Simulation summary

Within HISS, an O vacancy with added 2 F near the interface of amorphous Al2O3 on SnO(001) (1.1 Å deep in a-Al2O3, measured from interface 1) (remark: one site in one model; shallow levels aren't counted) is found to have a stable charge across the gap of SnO of 0.00 e.